Simulation summary

- bare Si(100), with buckled dimers (p(2×2)) versus methylated amorphous SiO2 (a model of SiOCH), with 2.8 Si-CH3 and 1.4 OH per nm², initial uptake of BCl3 with no inhibitor, precursor at 10 Pa: transition-state theory on HSE06-D3(BJ)//r²SCAN+rVV10 (no better than guessing on published processes) (remark: r2SCAN+rVV10 missed its lab check on sticking probabilities; first steps on ideal surfaces, not a film's selectivity; one patch of a glass that a learned potential made; the limits are for a further step that takes 1 s or no time; the slab may have a lower form; this approach missed its lab check on selectivity; uptake on bare Si may be too high) lower-bound log10 uptake selectivity (rate on bare Si over rate on SiOCH) at 600 °C 1.9, upper bound on log10 of the ratio of the uptake rate on bare Si to that on SiOCH at 600 °C 4.4